DFT results

clean (110) surface of tungsten, surface W atom (bonded to 10 W, and to N of the adsorbate; level with the adsorbate-free surface's top heavy atom) beside intact adsorbed trisilylamine, θ = 0.88 nm⁻² by PBEsol ΔSCF on r2SCAN+rVV10 geometries (remark: its lab check passed, but had no case like this; partly dissociated, with a bond stretched by over 18%; at best metastable, as a reacted form is lower) -> W 4f7/2 BE (vs. E_F, one-point calibration to experiment) 31.30 eV, tungsten 4f7/2 core-electron binding energy shift (ΔCEBE) from the same level in the substrate -0.09 eV